First-principles data

Ta7Te4 (I-4m2) / PBE / magnetization M: 0.00 μB/atom
Ni3BeSi4 (R-3m) / r²SCAN / magnetization M: 0.00 μB/atom
Y2CAs (I-42d) / r²SCAN / magnetization M: 0.00 μB/atom
Ag3F8 (P-1) / r2SCANh / magnetization M: 0.00 μB/atom
KTl(CO3)2 (R-3) / r2SCAN+rVV10 / magnetization M: 0.00 μB/atom
AgCrPS5 (C2/m) / r2SCAN+rVV10 / magnetization M: 0.25 μB/atom
Si3H(NH2)NCl7 (P1) / r2SCAN+D4 / magnetization M: 0.00 μB/atom
ZrCl2 (R3m) / PBE / magnetization M: 0.00 μB/atom
Na2B2Te3O13 (P1) / r²SCAN / magnetization M: 0.00 μB/atom
MoOsIr (Ama2) / r²SCAN / magnetization M: 0.00 μB/atom
P4Se2S2 (C2/c) / r2SCAN+D4 / magnetization M: 0.00 μB/atom
KAuSn (P63/mmc) / PBE / magnetization M: 0.00 μB/atom
GdTa3C4 (R-3m) / r²SCAN / magnetization M: 0.00 μB/atom
Li2Ni3Fe2O7 (Cm) / r2SCAN+U / magnetization M: 0.00 μB/atom
PbFeO2F (P4mm) / PBE / magnetization M: 0.00 μB/atom
NiGa (P213) / PBE / magnetization M: 0.00 μB/atom
KCr3Se3 (P63/m) / PBE / magnetization M: 0.00 μB/atom
ReCl5 (C2/c) / r2SCAN+rVV10 / magnetization M: 0.00 μB/atom
Dy3AgC (Pm-3m) / r2SCAN+rVV10 (remark: 4f moments left out) / magnetization M: 0.13 μB/atom
AcMg2FeH8 (P-3m1) / r²SCAN / magnetization M: 0.00 μB/atom
Ca2Mg3In (P63/mmc) / r²SCAN / magnetization M: 0.00 μB/atom
Lu2TaC2 (P-3m1) / r2SCAN+rVV10 / magnetization M: 0.00 μB/atom
Be7P2N8 (F-43m) / PBE / magnetization M: 0.00 μB/atom
LiCdIn2P3 (I-4m2) / r²SCAN / magnetization M: 0.00 μB/atom
PaRuSbAs (P4/nmm) / r²SCAN / magnetization M: 0.00 μB/atom
Pa4U (C2/m) / r²SCAN / magnetization M: 0.00 μB/atom
Cs3SbS3 (P213) / HSEsol / magnetization M: 0.00 μB/atom
Li4NiWO6 (C2) / r²SCAN (remark: the magnetic order is undecided) / magnetization M: 0.00 μB/atom
Gd2NH2 (P-3m1) / r²SCAN / magnetization M: 0.00 μB/atom
PbZrO3 (R3c) / r2SCAN+rVV10 / magnetization M: 0.00 μB/atom
(SBrF2)(BF4) (P-1) / r2SCAN+D4 / magnetization M: 0.00 μB/atom
NaB12 (Fm-3m) / PBE / magnetization M: 0.00 μB/atom